Computed values

Compound & Symmetry & System & Theory & Remark & Result \\
\hline
SnGeSi & I-4m2 & neutral vacant Si site (next to 4 Ge), 30-atom supercell, referenced to the pure elements & GAM & doubtful: it includes the strain energy of another functional's geometry & E_f 1.84 eV \\
Sc3RhAl3Si2 & P-62m & Zn-for-Al substitution, 1 in every 9 substituted & PBEsol & - & energy of substitution 0.29 eV \\
W3GeSi5 & - & thin film exposing the (110) face, about 9 Å thick, with platinum in place of the outermost germanium & WC & - & DOS within ~0.2 eV of EF 0.476 states/eV per atom \\
PdAu (100) & Pmma & film thickness 7.0 Å & MS1 & - & work function 5.33 eV \\
Hf3Sn2Se5Te5 & P1 & neutral Te interstitial, 30-atom cell & r2SCAN+D3(BJ) & - & largest displacement magnitude among host-lattice atoms 0.358 Å \\
tetragonal lead(II) titanate & P4mm & As-for-O substitution (1-fold site), 1 in every 18 substituted & r²SCAN & - & energy of substitution 6.23 eV \\
Hf2NiGe2 (010) & C2/m & film thickness 7.8 Å & PBEsol & - & work function 4.39 eV \\
RhPd2In6 & P-3m1 & - & PBEsol & - & formation energy per atom -0.37 eV/atom \\